Q: What does DFT (PBEsol) give for a film with its surfaces parallel to the (100) planes of InNi2Sc2 (film thickness ~7 Å, plane indexed on the ordered lattice, Cu replacing the outermost Ni atoms)?
A: The average nearest-neighbor distance is 2.554 Å, the distance between the outermost atomic planes is 5.649 Å and the nearest-neighbour separation between a substitutional atom and the host film is 2.483 Å.

Task: estimate the DFT (r2SCAN) result for the (10-10) surface of Ge2V3W3 in R32 (3.9 Å thick film).
Answer: average nearest-neighbor distance 2.459 Å, extent of the slab's atomic coordinates along the surface normal 2.554 Å and shortest interatomic distance 2.367 Å

Task: estimate the DFT (r2SCAN) result for the (10-10) surface of La3As2S in P-3m1 (11.1 Å film).
Answer: average nearest-neighbor distance 2.893 Å, extent of the slab's atomic coordinates along the surface normal 9.701 Å and shortest interatomic distance 2.820 Å

Q: What does hybrid DFT (HSE06) give for the (100) surface of ordered Cd0.6Zn0.4S in C2 (8.9 Å thick film)?
A: The average nearest-neighbor distance is 2.308 Å, the extent of the slab's atomic coordinates along the surface normal is 9.074 Å and the shortest interatomic distance is 2.129 Å.

Q: What does r2SCAN+rVV10 give for a 2D form of ordered GeSe0.5Te0.5 in Pmc2_1 (1-layer)?
A: The average nearest-neighbor distance is 2.590 Å, the distance between the outermost atomic planes is 2.708 Å, the a-axis length is 4.024 Å and the cell length b is 4.444 Å.

Task: estimate the DFT (r2SCAN) result for the (100) surface of CaGePt in Imm2 (4.3 Å thick film).
Answer: average nearest-neighbor distance 2.618 Å, extent of the slab's atomic coordinates along the surface normal 2.796 Å and shortest interatomic distance 2.466 Å

Q: What does hybrid DFT (HSE06) give for the (001) surface of Ca3N3V in Cmcm (12.5 Å thick film)?
A: The average nearest-neighbor distance is 2.060 Å, the extent of the slab's atomic coordinates along the surface normal is 10.14 Å and the shortest interatomic distance is 1.786 Å.

Task: estimate the DFT (r2SCAN) result for the (010) surface of CuNb2Si2 in Immm (12.9 Å thick film).
Answer: average nearest-neighbor distance 2.438 Å, extent of the slab's atomic coordinates along the surface normal 12.57 Å and shortest interatomic distance 2.254 Å

Q: What does DFT (PBEsol) give for the (100) surface of YMn2GeSi in I4mm (5.8 Å film)?
A: The average nearest-neighbor distance is 2.451 Å, the extent of the slab's atomic coordinates along the surface normal is 4.058 Å and the shortest interatomic distance is 2.269 Å.

Task: estimate the DFT (r2SCAN) result for the (11-20) surface of CMo2Ta in P6_3/mmc (7.5 Å thick film).
Answer: average nearest-neighbor distance 2.226 Å, extent of the slab's atomic coordinates along the surface normal 6.326 Å and shortest interatomic distance 2.006 Å

Task: estimate the DFT (r2SCAN) result for the (11-20) surface of AlLaSi2 in P-3m1 (8.3 Å thick film).
Answer: average nearest-neighbor distance 2.595 Å, extent of the slab's atomic coordinates along the surface normal 6.570 Å and shortest interatomic distance 2.374 Å

Q: What does hybrid DFT (HSE06) give for the (010) surface of CaP2SrZn in Cmc2_1 (8.0 Å thick film)?
A: The average nearest-neighbor distance is 2.632 Å, the extent of the slab's atomic coordinates along the surface normal is 6.168 Å and the shortest interatomic distance is 2.377 Å.

Q: What does DFT (r2SCAN) give for the (10-10) surface of HfInIr in P-62m (22.1 Å thick film)?
A: The average nearest-neighbor distance is 2.718 Å, the extent of the slab's atomic coordinates along the surface normal is 21.13 Å and the shortest interatomic distance is 2.558 Å.

Q: What does DFT (r2SCAN) give for the (100) surface of PdPtZr6 in I4/mmm (4.7 Å thick film)?
A: The average nearest-neighbor distance is 2.746 Å, the extent of the slab's atomic coordinates along the surface normal is 2.462 Å and the shortest interatomic distance is 2.658 Å.

Q: What does DFT (r2SCAN) give for the (100) surface of Ag8AuPt2 in C2/m (14.0 Å thick film)?
A: The average nearest-neighbor distance is 2.780 Å, the extent of the slab's atomic coordinates along the surface normal is 13.06 Å and the shortest interatomic distance is 2.674 Å.

Q: What does DFT (r2SCAN) give for the (100) surface of Rh3W in I4/mmm (9.5 Å thick film)?
A: The average nearest-neighbor distance is 2.596 Å, the extent of the slab's atomic coordinates along the surface normal is 7.735 Å and the shortest interatomic distance is 2.549 Å.